Computed values

HSE06 ΔSCF on r2SCAN+rVV10 geometries predicts that a Zr atom (in C4H13N2OZr; bonded to 2 N and O, and to 2 O of the surface) of the adsorbed product of the step O-Zr(NMe2)3* + H2O → O-Zr(NMe2)2(OH)* + HNMe2 (earlier: Zr(NMe2)4 binds at O-H and loses NMe2 as HNMe2) on hydroxylated (1̄11) face of monoclinic-phase ZrO₂ bearing 4.5 bridging OH groups per square nanometer (coverage 0.75 per nm²) (remark: not checked against measurements; the product may have lower forms; less sure for a transition metal in a compound) has a core-level Zr 3d5/2 binding-energy shift (relative to Zr bonded to 4 N in gaseous Zr(NMe2)4) of 0.34 eV.